First-principles data

LAK on r2SCAN geometries gives an O atom (bonded to 4 In; 2.82 Å from the defect) at interstitial H (charge +1; as a hydroxyl; nearest metals In at 2.5 Å, In at 2.6 Å, In at 2.8 Å, In at 2.9 Å and In at 2.9 Å) in amorphous In-Ga-Zn oxide (In:Ga:Zn = 10:1:1) (remark: such values missed their lab check; a learned potential made the glass; the structure isn't a minimum in HSE06; includes a lasting rearrangement of the glass) a C_Q(¹⁷O) of -2.48 MHz. LAK on r2SCAN geometries predicts that an O atom (bonded to 1 In and 3 Zn; to 1 In and 2 Zn without the defect; 2.75 Å from the defect) at interstitial H (charge -1; as H on metal; nearest metals Zn at 1.6 Å, In at 1.9 Å, Zn at 2.6 Å, Ga at 3.0 Å and In at 3.3 Å) in amorphous form of InGaZnO$_{4}$ (remark: such values missed their lab check; a learned potential made the glass; usually not the lowest form at this charge) has a C_Q(¹⁷O) of 2.53 MHz. DFT (r2SCAN) gives an O atom (bonded to 3 In at 2.08 to 2.19 Å) in non-crystalline In-Zn oxide of metal composition In:Zn = 5:1 (undefected host, quenched structure no. 2) (remark: such values missed their lab check; a learned potential made the glass) a C_Q(¹⁷O) of 4.15 MHz and a quadrupolar asymmetry of 0.70. DFT (r2SCAN) predicts that an O atom (bonded to 2 In and 2 Ga; 2.35 Å from the defect) at interstitial H (charge -1; as a hydroxyl; nearest metals Ga at 2.4 Å, Ga at 2.4 Å, Ga at 2.5 Å, In at 2.7 Å and In at 2.9 Å) in In-Ga-Zn oxide (amorphous, 1:4:1 metal atomic ratio) (remark: such values missed their lab check; a learned potential made the glass; metals trap two of the electrons, and in HSE06 such forms are almost never as stable as charge +1; includes a lasting rearrangement of the glass) has a C_Q(¹⁷O) of 1.79 MHz and a quadrupolar asymmetry of 0.31.